InTi3N2 in P63/mmc, double counting: following, bands: r2scan, kelvin: 600, wavelength: 5000; r2SCAN+DMFT at 600 K with no U on the anions; paramagnetic gap from the DMFT optics calculation 0.0 eV; R(5000 nm) from DMFT 83 %; optical absorption coefficient α at λ = 5000 nm (DMFT) 24.7 per μm; conductivity spectral weight from 0 to 0.5 eV in DMFT, normalised to its band-theory value 100 %; DMFT solar absorptance of a flat surface 40.5 %; visible light transmittance of a 10 nm metal film (DMFT) 26 %
Zr3TiSn4O12 in Pm; HSE06, of the electrons alone, at long wavelengths; RI 2.291; n_max − n_min 0.124
GeTa2O6 in C2/c; r2SCAN+rVV10; ρ_calc 7.87 g/cm^3; energy relative to competing phases 25 meV per atom; E_coh 6.93 eV per atom
LiSbTeO6 in P-31c; DFT (r2SCAN); average volume per atom 12.2 Å^3/atom